First-principles data

- cubic Y2O3 [Ia-3], defect pair of N at the O position and Si at the Y position, charge state +3, C1 symmetry: HSE06 at r²SCAN's lattice bond length N-O (at the defect) 1.375 Å, mean distance from Si to 3 O neighbours (for the defect's Si) 1.644 Å
- HfSiO4 [I41/amd], N on O's site next to a vacancy of O, charge +3, C1 symmetry: r2SCAN bond length N-O (at the defect) 1.567 Å, net spin moment 0 μB
- surface-hydroxylated m-HfO2(-111) (2.3 OH_t and 2.3 OH_br per nm²), N atom (in C2CoNO3; bonded to O and Co) of the adsorbed product of the step Co(CO)3(NO) → Co(CO)2(NO)* + CO, adsorbed at an areal density of 0.76/nm²: r²SCAN+rVV10 (remark: the product may have lower forms) bond length N-O 1.16 Å, bond length N-Co 1.64 Å, height above the adsorbate-free surface's top heavy atom 1.2 Å
- ordered Hf0.5Zr0.5O2 [Pc], defect pair of N at the O position and Sr at the Hf position, polar o-phase, alternating Hf/Zr (001) layers, q = -1, 4-coordinate O site, defect point group C1: r2SCAN bond length N-O (at the defect) 1.526 Å, net spin moment 0 μB